Simulation summary

crystal; symmetry; theory; remark; net magnetic moment [μB per atom]
CaTe₂O₅; P2₁/c; hybrid DFT (HSE06); -; 0.00
niobium rhodium silicide (NbRhSi); Pnma; DFT (r2SCAN); -; 0.00
CdSnGeAsP; P1; DFT (r2SCAN); -; 0.00
niobium chromium silicide (Nb₄CrSi₃); I4/mcm; DFT (r2SCAN); -; 0.00
bismuth gallium sulfide (BiGaS₃); Ama2; HSE06+D3; -; 0.00
Zr3SiO; Cmcm; DFT (r2SCAN); -; 0.00
Ni3Pd4; C2/m; OFR2; -; 0.53
Mn₂Ni₂GeSi; Pmc2₁; DFT (r2SCAN); -; 1.05
Sb₆As₂Te₃; R-3m; r2SCAN+D4; -; 0.00
GeVF5; C2/c; DFT (r2SCAN); the magnetic order is undecided; 0.29
K₂UOS₃; Pnma; DFT (r2SCAN); -; 0.00
copper cadmium gallium sulfide (CuCd₂GaS₄); Pmn2₁; DFT (r2SCAN); -; 0.00